Calculated properties

Crystal, Symmetry, Method, Result
Ag5Au4Zn4, I4/m, r²SCAN, interband ε2 (0.5 eV) 172; interband ε2 (0.75 eV) 57; interband ε2 (1 eV) 25; interband ε2 (1.25 eV) 14; interband ε2 (1.5 eV) 9.0; interband ε2 (2 eV) 6.6
Y6Se5S, C2/m, r²SCAN, interband ε2 (3 eV) 2.0; interband ε2 (5 eV) 6.3
Zr4AgZn3, P4/mmm, r²SCAN, interband ε2 (0.5 eV) 40; interband ε2 (0.75 eV) 41; interband ε2 (1 eV) 31; interband ε2 (1.25 eV) 25; interband ε2 (1.5 eV) 23; interband ε2 (2 eV) 23
YMgGa3, I-4m2, r²SCAN, interband ε2 (3 eV) 21; interband ε2 (5 eV) 6.3
Ba2Cu3GaSn4, P-4m2, r²SCAN, interband ε2 (3 eV) 14; interband ε2 (5 eV) 6.7
Sr2Ag3Ga, Pmm2, r²SCAN, interband ε2 (3 eV) 5.3; interband ε2 (5 eV) 3.5
Sc3N2S, P-3m1, r²SCAN, interband ε2 (0.5 eV) 0.04; interband ε2 (0.75 eV) 1.3; interband ε2 (1 eV) 13; interband ε2 (1.25 eV) 19; interband ε2 (1.5 eV) 7.8; interband ε2 (2 eV) 2.6
Zr2TiPd4P4, Pm, r²SCAN, interband ε2 (3 eV) 14; interband ε2 (5 eV) 8.3
YMg4Rh, Pmma, r²SCAN, interband ε2 (0.5 eV) 95; interband ε2 (0.75 eV) 61; interband ε2 (1 eV) 43; interband ε2 (1.25 eV) 26; interband ε2 (1.5 eV) 18; interband ε2 (2 eV) 14
Mg2Au4Sn, C2/m, r²SCAN, interband ε2 (3 eV) 6.7; interband ε2 (5 eV) 3.7
Cu2SBr2, C2/m, r²SCAN, interband ε2 (3 eV) 2.0; interband ε2 (5 eV) 2.3
Hf3PdAl3Ge2, P-62m, r²SCAN, interband ε2 (3 eV) 17; interband ε2 (5 eV) 12
SrPdPt2Ga2, P-3m1, r²SCAN, interband ε2 (0.5 eV) 63; interband ε2 (0.75 eV) 45; interband ε2 (1 eV) 23; interband ε2 (1.25 eV) 12; interband ε2 (1.5 eV) 8.1; interband ε2 (2 eV) 9.7
LaAl2, P63/mmc, r²SCAN, interband ε2 (0.5 eV) 68; interband ε2 (0.75 eV) 49; interband ε2 (1 eV) 39; interband ε2 (1.25 eV) 36; interband ε2 (1.5 eV) 34; interband ε2 (2 eV) 30
Y3Rh2AuZn3, P-62m, r²SCAN, interband ε2 (3 eV) 14; interband ε2 (5 eV) 6.1
Hf4IrAs, P4/mcc, r²SCAN, interband ε2 (0.5 eV) 83; interband ε2 (0.75 eV) 46; interband ε2 (1 eV) 31; interband ε2 (1.25 eV) 32; interband ε2 (1.5 eV) 28; interband ε2 (2 eV) 17
AgTi4S8, C2/m, r²SCAN, interband ε2 (0.5 eV) 1.5; interband ε2 (0.75 eV) 1.8; interband ε2 (1 eV) 7.7; interband ε2 (1.25 eV) 9.6; interband ε2 (1.5 eV) 11; interband ε2 (2 eV) 8.7
ω-Fe, -, r²SCAN, interband ε2 (3 eV) 15; interband ε2 (5 eV) 5.3
IrAuZn2, P4/mmm, r²SCAN, interband ε2 (3 eV) 8.5; interband ε2 (5 eV) 8.1
LaCo2Ru, R-3m, r²SCAN, interband ε2 (0.5 eV) 39; interband ε2 (0.75 eV) 50; interband ε2 (1 eV) 25; interband ε2 (1.25 eV) 29; interband ε2 (1.5 eV) 30; interband ε2 (2 eV) 28
CaZn2GaSi, I-4m2, r²SCAN, interband ε2 (3 eV) 23; interband ε2 (5 eV) 6.4
AgZn3Ga12, C2/m, r²SCAN, interband ε2 (0.5 eV) 225; interband ε2 (0.75 eV) 114; interband ε2 (1 eV) 68; interband ε2 (1.25 eV) 45; interband ε2 (1.5 eV) 33; interband ε2 (2 eV) 21
Rb3Na4Au4, Immm, r²SCAN, interband ε2 (0.5 eV) 32; interband ε2 (0.75 eV) 21; interband ε2 (1 eV) 14; interband ε2 (1.25 eV) 11; interband ε2 (1.5 eV) 7.2; interband ε2 (2 eV) 4.2
Mg2Ir2Al, Immm, r²SCAN, interband ε2 (3 eV) 8.4; interband ε2 (5 eV) 9.9